Crystal & Space group & System & Functional & Volume [Å³/atom] \\
\hline
Mn2ZrTiO6 & R3 & - & DFT (PBEsol) & 11 \\
Pd$_{2}$PtCo$_{3}$O$_{6}$ & C2/m & external pressure of 10 GPa & DFT (PBE) & 10 \\